At the DFT (PBEsol) level, the (001) BaIrAs2 surface in Cmcm (d_slab = 9.0 Å) shows a workfunction of 3.44 eV.
At the r2SCAN+D3(BJ)-ATM+SOC level, SrCuGe in P-6m2 (remark: doubtful) shows a D(E) averaged from about 0.4 eV below to about 0.4 eV above EF of 0.519 states/eV per atom.
At the DFT (r2SCAN) level, Y2FeGa6 in Fm-3m shows an elastic modulus C44 of 21.12 GPa, a largest on-site spin moment of 2.398 μB, a Voigt-Reuss-Hill Poisson ratio ν_VRH of 0.316, an aggregate compressional wave velocity VP of 4.501 km/s, a transverse wave speed cT in a polycrystalline solid of 2.335 km/s and a Debye temperature from elastic constants of 296.5 K.
At the TPSSh level, BaSiF6 (barium hexafluorosilicate) in Fm-3m shows a calculated max. energy gap near EF of 8.567 eV and a calculated gap between the highest occupied and lowest unoccupied levels of 8.567 eV.
According to DFT (r2SCAN), the point defect Nb_{Ta} in TaCoNiAl in F-43m (1/8 substitution) (remark: doubtful: it includes the strain energy of another functional's geometry) has a substitution energy E_sub of -1.17 eV.
At the PBEsol+SOC level, the point defect Re_{Ga} in delafossite copper gallium oxide in R-3m (doped with 25% rhenium) shows a total spin magnetic moment of the cell of 1.95 μB, a largest on-site spin moment of 1.595 μB and a maximum absolute local orbital moment of 0.131 μB.
At the MACE-MPA-0 (machine-learned potential) level, the neutral point defect Cr_{In} in a sheet of InCrS3 (20-atom simulation cell, with respect to the elemental phases) shows a ΔEf of -0.28 eV.
According to DFT (r2SCAN), Cd4HgSeTe4 in Imm2 has a bulk modulus B0 of 42 GPa.
According to PBEsol+D3(BJ), the (010) surface of GeS2 (germanium disulfide) in Fdd2 (d_slab = 20.7 Å) has an electron affinity (EA) of 4.60 eV.
According to PET-OMat-S (machine-learned potential), Cu2Hg4Al2TeSe7 in Pm has an enthalpy of formation of -0.38 eV per atom.
At the DFT (PBEsol) level, the point defect Al_{Se} (3-fold site) in Bi2Se3O10 in C2/c (1/6 substitution) shows a unit cell dimension a of 16.23 Å, a unit-cell edge length b of 7.377 Å, a unit-cell parameter c of 8.251 Å, a mean dopant–neighbour distance over the 3 closest atoms of 1.747 Å and a change in average atomic volume of 3.396 %.
At the WC level, the point defect Ga_{Si} (3-fold site) in Ca2RuSi2 in C2/m (1/12 substitution) (remark: doubtful: it includes the strain energy of another functional's geometry) shows a substitution energy E_sub of 0.69 eV.